Computed values

Within PBEsol ΔSCF on r²SCAN+rVV10 geometries, a P atom (bonded to 3 Ru of the surface) of reacted PCl3 (split into P (on Ru) and 3 × Cl (on Ru)) on bare Ru(0001) (coverage 0.99 per nm²) (remark: not checked against measurements; other products may be lower) is found to have a P 2p3/2 BE shift from P with 3 bonded Cl neighbors in PCl3 vapor (WF of the adsorbate-free surface added) of -6.17 eV.
Within PBEsol ΔSCF on r²SCAN+rVV10 geometries, a P atom (in a molecule with no bond to the surface; bonded to 3 O and C) of intact adsorbed BuPO3H2 on amorphous SiO2 with 4.1 OH per nm² (coverage 0.69 per nm²) (remark: not checked against measurements; one small patch, and a learned potential made the glass; the surface is metastable, as it has a lower form) is found to have a core-level P 2p3/2 binding-energy shift (relative to P bonded to 3 O and C in gaseous BuPO3H2) of 0.11 eV.